{"compound": "LaNbRh2Sb2", "space_group": "Pmn2_1", "method": "r²SCAN", "rhodium 4d occupation number per atom": 8.3, "Rh 4d-band center vs. VBM (occupied states) [eV]": -2.78, "antimony 5s occupation number per atom": 1.5, "Sb 5s-band center vs. VBM (occupied states) [eV]": -9.79, "antimony 5p occupation number per atom": 3.5, "Sb 5p-band center vs. VBM (occupied states) [eV]": -3.13}
{"compound": "LiLa4Cd3", "space_group": "I4/mmm", "method": "r²SCAN", "width of the hyperbolic region [eV]": 0.00, "average interband ε₂ between 800 and 2500 nm": 31}
{"compound": "La4PN2Te2", "space_group": "C2/m", "method": "r²SCAN+rVV10 shifted to the HSE06 gap", "index of refraction at 589 nm almost perpendicular to the ab-plane": 2.38, "refractive index n_b at 589 nm": 2.80, "refractive index at 589 nm for light polarized at 6° to a": 3.00}
{"compound": "KReF6", "space_group": "R-3m", "method": "r²SCAN", "abs(C_Q) for Re [MHz]": 1517, "highest Re NQR frequency [MHz]": 425, "V_zz at the F nucleus [×10²¹ V/m²]": 10.0, "asymmetry parameter η of the F EFG tensor": 0.38}
{"compound": "monoclinic TlReO4", "method": "r²SCAN", "⟨V_Bader⟩(Tl) [Å³]": 28.6, "⟨V_Bader⟩(Re) [Å³]": 11.4, "⟨V_Bader⟩(O) [Å³]": 17.1}
{"compound": "CsZn2CrI8", "space_group": "R-3", "method": "r²SCAN+U+rVV10", "⟨V_Bader⟩(Cs) [Å³]": 41.5, "⟨V_Bader⟩(Zn) [Å³]": 15.6, "⟨V_Bader⟩(Cr) [Å³]": 11.9, "⟨V_Bader⟩(I) [Å³]": 44.8}
{"compound": "LaNi4Ir", "space_group": "Cmmm", "system": "193Ir Mössbauer spectrum", "method": "r²SCAN", "isomeric shift of iridium referred to Ir metal [mm/s]": 1.50}
{"compound": "Na8AuHg2", "space_group": "C2/m", "method": "r²SCAN", "unscreened free-electron (Drude) plasma energy [eV]": 4.20, "lowest principal unscreened plasma frequency [eV]": 3.98, "lowest plasmon excitation energy [eV]": 7.09, "−Re(ε)/Im(ε) at a wavelength of 633 nm": 1.7, "percentage of solar radiation absorbed by an opaque slab [%]": 26, "fraction of daylight transmitted by a 10-nm-thick film [%]": 50}
{"compound": "MoMn2B4", "space_group": "Immm", "method": "r²SCAN", "molybdenum 4d occupation number per atom": 5.1, "occupied Mo 4d band centre relative to E_F [eV]": -4.67, "manganese 3d occupation number per atom": 5.8, "occupied Mn 3d band centre relative to E_F [eV]": -2.86, "boron 2p occupation number per atom": 2.6, "occupied B 2p band centre relative to E_F [eV]": -5.99}
{"compound": "sibirskite (CaBO2(OH))", "method": "r²SCAN", "shear modulus [GPa]": 35.3, "Young's modulus (Y) [GPa]": 92.0, "Poisson's ratio ν": 0.30, "density ρ [g/cm³]": 2.61, "bulk modulus of elasticity [GPa]": 71.9, "universal anisotropy": 2.2}
{"compound": "ScW2Mn9", "space_group": "C2", "method": "r²SCAN", "shear modulus [GPa]": 74.6, "Young's modulus (Y) [GPa]": 176, "Poisson's ratio ν": 0.18, "density ρ [g/cm³]": 8.70, "bulk modulus of elasticity [GPa]": 90.4, "universal anisotropy": 0.04}
{"compound": "Ag2ZrSe2S", "space_group": "C2/m", "method": "r²SCAN", "remark": "elastically unstable", "C46 [GPa]": 5.1}
{"compound": "MgZrAs", "space_group": "P4/nmm", "method": "r²SCAN", "formation energy from the elements [eV/atom]": -0.77}
{"compound": "La2Pt4GaSi3", "space_group": "P-4m2", "method": "r²SCAN", "ε″ (interband, 3 eV)": 8.9, "ε″ (interband, 5 eV)": 8.5}
{"compound": "Ba2RhPtSn4", "space_group": "Amm2", "method": "r²SCAN", "Ba 5d PDOS at E_F (states/eV/Ba atom)": 0.35, "Rh 4d PDOS at E_F (states/eV/Rh atom)": 0.50, "Pt 5d PDOS at E_F (states/eV/Pt atom)": 0.22, "Sn 5s PDOS at E_F (states/eV/Sn atom)": 0.043, "Sn 5p PDOS at E_F (states/eV/Sn atom)": 0.37}
{"compound": "Lu4O4Se3", "space_group": "Amm2", "method": "r²SCAN with spin–orbit coupling", "SOC-induced valence-band spin splitting [meV]": 0.00, "spin splitting of the conduction band [meV]": 0.00, "linear spin-splitting coefficient of the conduction band [eV Å]": 0.12}